harmonic transition-state theory on r2SCAN+rVV10//rev-vdW-DF2 gives the reaction Ir(MeCp)(chd)* → Ir(cyclo[CH2CHCHCHCHCH])(MeCp)* + H* on Ir(211) precovered with 5.5 H per nm² (1.82 nm² cell, chd: 1,3-cyclohexadiene) (remark: the same calculation in rev-vdW-DF2 missed its lab check on clean surfaces' barriers; an adsorbate's ring lies on the surface, and has nearly left its metal; may be too fast, as any rise to the separated fragments isn't counted) a 200 °C forward rate constant, log10(k/s⁻¹) of 8.5, a 300 °C forward rate constant, log10(k/s⁻¹) of 9.3 and a 400 °C forward rate constant, log10(k/s⁻¹) of 9.8.

harmonic transition-state theory on optB88-vdW//rev-vdW-DF2 predicts that the surface reaction SiH$_4$* + Cl* ⟶ SiH$_3$* + HCl* over Si-terminated NbSi$_2$(10$\bar{1}$2) with 9.1 nm⁻² of preadsorbed Cl (1.53 nm² surface supercell) (remark: the same calculation in rev-vdW-DF2 missed its lab check on clean surfaces' barriers; the surface itself rearranges; an adsorbed state may be short-lived; the layer rearranges into a higher form than its reference, and a lower one may exist; the layer has a lower arrangement that the search missed; the barrier may be too high, as the path starts above the reactants' lowest state; the search may have missed a lower arrangement of the layer; may include a further rebuilding of the surface) has a log10 of the site-normalized forward rate constant in s⁻¹ at unit coverages, 200 °C of -21.2, a log10 of the site-normalized forward rate constant in s⁻¹ at unit coverages, 300 °C of -15.7 and a log10 of the site-normalized forward rate constant in s⁻¹ at unit coverages, 400 °C of -11.7.

harmonic transition-state theory on optB88-vdW//rev-vdW-DF2 predicts that the reaction Ru(PF3)2* → Ru(PF3)* + PF3* on Ru/Si-terminated CsCl-type RuSi(110) precovered with 6.2 P per nm² (0.97 nm² cell) (remark: the same calculation in rev-vdW-DF2 missed its lab check on clean surfaces' barriers; the surface itself rearranges; the layer rearranges into a higher form than its reference, and a lower one may exist) has a 200 °C forward rate constant, log10(k/s⁻¹) of 1.7, a 300 °C forward rate constant, log10(k/s⁻¹) of 3.8, a 400 °C forward rate constant, log10(k/s⁻¹) of 5.3 and a lg(k$_{rev}$/s⁻¹) at 300 °C, site-normalised, unit coverages of 6.3.

harmonic transition-state theory on rev-vdW-DF2 gives the elementary step *SiHCl$_3$ → *SiCl$_3$ + *H on Si-terminated C54-TiSi$_2$(111) in the presence of 3.7 preadsorbed N(CH$_3$)$_2$ per nm² (1.36 nm² surface supercell) (remark: this method missed its lab check on clean surfaces' barriers; the barrier may be too high, as the path starts above the reactants' lowest state; the layer rearranges into a higher form than its reference, and a lower one may exist; DFT didn't follow the whole path; may be too fast, as any rise to the separated fragments isn't counted) a 200 °C forward rate constant, log10(k/s⁻¹) of 0.2, a 300 °C forward rate constant, log10(k/s⁻¹) of 2.2, a 400 °C forward rate constant, log10(k/s⁻¹) of 3.6 and a log10 of the reactive uptake coefficient at 300 °C, excluding site blocking by the layer of -10.7.